Task: estimate the DFT-HSE06 result for Ag2ZnSe4 (space group I41/a).
Answer: mean atomic volume 21.9 Å^3/atom

Task: estimate the PBEsol+SOC result for ScRhNi2 (space group P4/mmm).
Answer: N(E) within ~0.4 eV of EF 1.120 states/eV per atom, max. atomic spin moment ms 0.328 μ_B and magnitude of the largest atomic orbital magnetic moment 0.022 μ_B

Task: estimate the DFT-PBEsol result for rhombohedral lanthanum aluminium oxide ([0001] axis strained uniaxially by +0.8%).
Answer: E_strain 0.781 meV/atom and uniaxial stress σ (positive in tension) 2.888 GPa

Q: What does DFT-r2SCAN give for NaGeSb (space group P63mc) ((0001) plane strained biaxially by +1%)?
A: The a is 4.088 Å, the unit-cell parameter c is 11.69 Å, the ρ is 4.266 g/cm^3, the nearest-neighbor distance averaged over all atoms is 2.868 Å, the smallest first-neighbour distance of germanium is 2.718 Å and the distance from Ge to its farthest first-shell neighbor is 2.718 Å.